DFT results

formula & symmetry & case & theory & remark & result \\
\hline
In-Ga-Zn oxide (amorphous, 5:1:6 metal atomic ratio) & - & In atom (bonded to 6 O; to 5 O without the defect; 3.72 Å from the defect) at an O vacancy (charge +2; the missing O was bonded to 3 In and 1 Ga; nearest metals In at 2.4 Å, In at 2.5 Å, Ga at 2.6 Å, In at 2.8 Å and Zn at 3.4 Å) & r²SCAN & not checked against measurements; a learned potential made the glass; without the cell's charged background, about 0.2 eV higher per unit of positive charge; with the core hole its sign may differ & initial-state indium 1s core-electron binding energy minus its mean value in the film without defects -0.12 eV; initial-state chemical shift of the In 1s XPS binding energy from the same atom's defect-free value 0.04 eV \\
aqueous equilibrium [HfF3(OH)(H2O)2] + HF + H2O ⇌ [HfF4(H2O)4] & - & - & ωB97M-V/C-PCM//B3LYP-D4 with no outer waters & not checked against measurements, and ωB97M-V/SMD's mean absolute error on binding constants is 9.3 log units & log10(Keq) at T = 25 °C 7.0 \\
perovskite polymorph of LaLuO3 & - & (111) epilayer with -2% biaxial strain, sp. gr. P21/c, pseudocubic a ≤ b ≤ c & GGA-PBEsol & the same calculation in PBEsol on the r2SCAN+rVV10 structure missed its lab check & a-axis high-frequency permittivity ε∞ 4.51; relative permittivity at optical frequencies for E ∥ b 4.74; high-frequency dielectric constant along c 4.74 \\
oxygen-vacancy–nitrogen complex near the interface of an amorphous Al2O3 film on amorphous InGaZnO4 & - & 0.6 Å into the a-Al2O3 from interface 1 & HSE & one site in one model; a metastable level; the defect moves or rebonds away from this site; includes a wider rearrangement of the stack; its depth differs with its charge; this method missed its lab check & thermodynamic transition level ε(+3/+2) relative to the valence band maximum of amorphous InGaZnO4 1.64 eV \\
orthorhombic Ni2Si & #62 & solute Cr atoms, Δμi ≤ 0 and vacancy E_f ≥ 0 as the only bounds on the rich limits, no limits from other compounds & PBEsol on r2SCAN geometries & not checked against measurements & activation energy for interstitial diffusion at equilibrium under Ni-rich conditions, referenced to the most stable site 4.54 eV; activation energy for interstitial diffusion at equilibrium under Si-rich conditions, referenced to the most stable site 4.93 eV \\
PtAl2 & Fm-3m & Zn on Pt's site, rich limits set by the pure elements or spontaneous vacancies, ignoring other compounds & optB86b-vdW on r2SCAN geometries & not checked against measurements & Zn impurity formation energy in the Pt-rich limit, referenced to bulk Zn 2.42 eV; Zn impurity formation energy in the Al-rich limit, referenced to bulk Zn -0.24 eV \\
pristine Rh(111) & - & surface Rh atom (bonded to 9 Rh, and to 2 C of the adsorbate; 0.2 Å above the adsorbate-free surface's top heavy atom; one of 2 alike) beside intact adsorbed Ru(EtCp)2, adsorbed at an areal density of 1.01/nm² & PBEsol ΔSCF on r2SCAN+rVV10 geometries & its lab check passed, but had no case like this; partly dissociated, with a bond stretched by over 18% & Rh 3d5/2 core-level binding energy relative to EF (calibrated against one experimental peak) 307.15 eV; EB(Rh 3d5/2) − EB(substrate Rh 3d5/2) -0.07 eV \\
trigonal Ni2Al3 & #164 & Zn diffusion by exchange with a vacancy, substituting for Ni, as a complex with a vacant Ni site & RPBE on r2SCAN geometries & not checked against measurements; an upper bound; activation energies built on it missed their lab check & migration energy in the (001) plane 2.62 eV; upper bound on the migration barrier for three-dimensional diffusion 2.65 eV; peak energy of the highest impurity–vacancy exchange step, measured from the most strongly bound impurity–vacancy pair 1.39 eV \\
oxidative attack of aqueous H2O2, together with HF, on the Si–Ge bond of the SiGe model cluster Si(OH)3-GeH3 & - & stepwise oxidation, alternative to the lowest path found, 3 added explicit waters, 1 M preassembled etchant & ωB97M-V/SMD//B3LYP-D4 & this method missed its lab check; probably too high, as this functional overestimates saddles with a long O-O bond; ωB97M-V's barriers for Ge and SiGe are far above those from measured etch rates & Gibbs free energy of activation ΔG‡ at 25 °C for the greatest climb from the reactants or any previously reached minimum 110.3 kJ mol⁻¹ \\
cubic W & #223 & Ni hopping between interstitial positions & RPBE on r2SCAN geometries & the same calculation in r2SCAN missed its lab check & height of the highest saddle point above the substitutional configuration of the diffusing atom 4.66 eV \\
O-vacancy–2H complex near the interface of an orthorhombic Hf0.5Zr0.5O2(100) layer on amorphous SiO2 & - & 1.9 Å into the a-SiO2 from interface 1 & HISS & one site in one model; the defect moves or rebonds away from this site; a nearby site is lower; a lower state of another sort isn't counted; the passivant doesn't stay bonded at the defect; not checked against measurements & passivation energy gain relative to 2 free H atoms (positive = bound), for charge +2 both with and without the added atoms 6.97 eV; binding energy (positive if bound) relative to 2 free H atoms (Fermi level at the VBM of orthorhombic Hf0.5Zr0.5O2) 11.85 eV \\
antiparallel bilayer CdI2-type CaBr2, sliding AbC AcB → AbC BaC & - & bottom-up stacking notation, uppercase anions & rev-vdW-DF2 & the same calculation in r2SCAN+rVV10 missed its lab check; sensitive to the choice of valence shells & shear soliton width (Frenkel-Kontorova model) 3.04 nm \\
grain boundary diffusion of Cl in bcc Mo along the Σ5(210)[001] symmetric tilt boundary & - & - & RPBE & the same calculation in r2SCAN missed its lab check; may depend on the cell's width & energy of the Cl–vacancy pair on the Mo lattice sites above the Cl ground-state configuration there 0.66 eV \\
amorphous form of Ga2O3 & - & Ga atom (bonded to 4 O; 3.55 Å from the defect) at interstitial H (charge -1; as H on metal; nearest metals Ga at 1.5 Å, Ga at 2.5 Å, Ga at 2.8 Å, Ga at 3.2 Å and Ga at 3.4 Å) & r²SCAN & such values missed their lab check; a learned potential made the glass; usually not the lowest form at this charge & ⁷¹Ga NMR quadrupolar coupling parameter C_Q -5.8 MHz; EFG tensor asymmetry 0.55 \\
polar orthorhombic (Pca21) HfO2 with Sn on 6.25% of the cation sites & - & film orientation (001), biaxial strain +2%, one Hf30Sn2O64 SQS, switching path: uniform, polar ↔ spacer layer swap & GGA-PBEsol & not checked against measurements & transition-state energy for polarization switching, relative to the initial polar state 10.1 meV per formula unit; reaction energy of polarization switching, E_final − E_initial, without dopant rearrangement 0.0 meV per formula unit; half the switched polarization along c 43.9 μC cm⁻² \\
hexagonal La2O3 & #164 & Al(La)-Zr(La) pair, charge 0, spin 1/2, about Cs symmetry, nucleus: O with 1 Al at 1.78 Å, 1 Zr at 2.34 Å and 2 La at 2.51 Å, 2.34 Å from the atom with the most spin & HSE & this charge is never the stable one & ¹⁷O principal hyperfine coupling constant (smallest in magnitude) -10.8 MHz; principal component of A(¹⁷O) with the second-largest magnitude -10.9 MHz; principal component of A(¹⁷O) with the largest absolute value -18.3 MHz; core-polarization contribution to the ¹⁷O isotropic hyperfine coupling constant 1.19 MHz \\